Formula, Space group, System, Method, Surface energy σ [J m⁻²]
tetragonal AgPt₂O₆, No. 136, (211) facet, r²SCAN, 1.2
wurtzite BeTe, P63mc, (11-20) surface, r²SCAN, 0.4
monoclinic Y₄ScN₅, No. 12, (101) facet, r2SCAN+rVV10, 1.3
orthorhombic YGaN₂, No. 33, (110) facet, r²SCAN, 1.4
trigonal In₃SbSe₃, No. 156, (0001) facet, r2SCAN+rVV10, 0.1
triclinic In₂Ga₃AlAs₆, No. 1, (011̄) facet, r2SCAN+rVV10, 0.9
orthorhombic TiGe₂, No. 63, (131) facet, PBEsol, 1.2
orthorhombic KCuZrS₃, No. 63, (011) facet, r²SCAN, 0.5
triclinic FeW₄(N₃)₂₃NF, No. 1, (101) facet, r2SCAN+rVV10, 0.1
orthorhombic Sb(BF₄)F₄, No. 63, (041) facet, r2SCAN+rVV10, 0.1
monoclinic Hf₄AsN₄Te, No. 13, (121) facet, r²SCAN, 0.9
orthorhombic La₂SnO₂S₃, No. 62, (131) facet, r2SCAN+rVV10, 0.8